Simulation summary

Compound & Symmetry & System & Theory & Remark & Near-Fermi-level density of states (DOS, window half-width ≈ 0.4 eV) [states/eV per atom] \\
\hline
SrCaAl$_2$O$_6$ & #123 & neutral vacancy on the O sublattice ($\mathrm{V_{O}}$) (site 2 of 2), 30 atoms/cell & DFT-PBE & doubtful & 0.480 \\